Computed values

TiSiO<sub>4</sub> (#65) / rigid-ion Morse (force field) / cell volume per atom: 9.4 Å³/atom
ordered TiSi<sub>0.5</sub>Ge<sub>0.5</sub> (#187), (010)-oriented surface, 3.5 Å film / PET-OMat-S (machine-learned potential) / surface energy: 1.35 J/m^2
TiCrO4 (Pmn21) / HSE06 / largest local spin magnetic moment μ<sub>spin</sub>: 1.736 Bohr magnetons
Fe<sub>4</sub>Co<sub>3</sub>NiAl<sub>8</sub> (#221) / PET-OMat-S (machine-learned potential) / VRH shear modulus G: 114.8 GPa / Young's modulus (Voigt–Reuss–Hill average): 281.8 GPa / frequency of the highest optical mode at Γ in the computed cell: 390.3 cm⁻¹ / energy relative to the composition-weighted average of FeNiAl<sub>2</sub> and FeCoAl<sub>2</sub> in their Fm-3m forms: -10.30 meV atom⁻¹ / ν<sub>H</sub>: 0.227 / longitudinal wave velocity of the polycrystalline aggregate: 7.367 km s⁻¹
monoclinic LaTaO<sub>4</sub>, (001)-oriented surface, 7.6 Å film / LDA / surface energy: 1.11 J/m^2
Mn<sub>2</sub>CoCuAl<sub>4</sub> (#47) / PBEsol / lattice parameter a: 2.794 Å / b lattice parameter: 5.573 Å / lattice constant c: 6.325 Å / density ρ: 5.737 g/cm³ / average nearest-neighbour interatomic distance: 2.502 Å / Cu–neighbour distance averaged over the 12 closest atoms: 2.611 Å
NiS, (001)-oriented film, about 14 Å thick / LDA / density of states N(E) averaged over approximately E<sub>F</sub> ± 0.2 eV: 0.788 states/eV per atom
Pd<sub>6</sub>SiGe<sub>2</sub> (#174) / PBEsol / E<sub>form</sub>: -0.64 eV per atom
CoNiGeSi (P21) / PET-OMat-S (machine-learned potential) / cell volume per atom: 12.0 Å³/atom
In<sub>4</sub>N<sub>3</sub>As (#8) / PBEsol / cell volume per atom: 18.2 Å³/atom
ordered In<sub>0.25</sub>Ga<sub>0.75</sub>Se (#156), neutral gallium vacancy defect (v<sub>Ga</sub>) (site 1 of 3), 32-atom cell / PBE+D3(BJ) / calculated maximum gap around the Fermi energy: 0.465 eV / calculated energy gap between occupied and unoccupied states: 0.000 eV
niobium tungsten titanium oxide NbWTi2O8 (Cmmm, no. 65), neutral oxygen monovacancy (next to 1 Nb, 1 Ti and 1 W), 24 atoms per supercell, pure elements as reference / PBE (remark: doubtful: it includes the strain energy of another functional's geometry) / formation energy: 5.02 eV
Sr (Im-3m), (311) surface, 8.0 Å film / PBEsol / vacuum work function: 2.52 eV; vs observed: Sr (Fm-3m): work function = 2.74 eV (mean of literature values, surface cleanliness less certain)
CaMg<sub>2</sub>Bi<sub>2</sub> (#164) / r2SCAN (remark: doubtful: it includes the strain energy of another functional's geometry) / E<sub>form</sub>: -0.70 eV per atom
Ge<sub>3</sub>N<sub>4</sub> (#220), neutral nitrogen self-interstitial (N<sub>i</sub>), 28-atom cell / PBE+D3 / calculated maximum gap around the Fermi energy: 0.318 eV / calculated energy gap between occupied and unoccupied states: 0.157 eV
Nb, (110) film, about 9 Å thick, with Ta for the outermost Nb / PBE / calculated band gap: 0.00 eV